First-principles data

hybrid DFT (HSE06) gives the (11-20) surface of ZnSe [R3m] (8.0 Å film) an electron affinity of 3.38 eV. Measurements on ZnSe (F-43m) find an electron affinity of 3.9 eV.

hybrid DFT (HSE06) predicts that a neutral Ga vacancy (next to 1 Ga, 2 S and 1 Se) in a sheet of Ga2SeS (32-atom cell) (remark: doubtful) has an electron affinity of 5.93 eV.

DFT (r2SCAN) gives the (110) surface of Ca2HgSn [Fm-3m] (10.7 Å film) an electron affinity of 3.16 eV.

HSEsol predicts that a (100) film of BaGaAlTe4 (about 8 Å thick (on the ordered crystal's own axes)) has an electron affinity of 3.61 eV.

r2SCAN+D3(BJ) gives a freestanding sheet of InSbTe3 [Pnma] (2-layer stack) an electron affinity of 4.38 eV.

DFT-LDA predicts that a freestanding sheet of Bi2SSe2 [R3m] (3-layer stack) (remark: doubtful) has an electron affinity of 6.31 eV.

DFT (PBEsol) predicts that lead metastannate(100) surface [C2/m] (film thickness 18.8 Å) has an electron affinity of 4.44 eV.

rVV10 predicts that a freestanding sheet of Th2S2SeH2 [R-3m] (2-layer stack) has an electron affinity of 4.64 eV.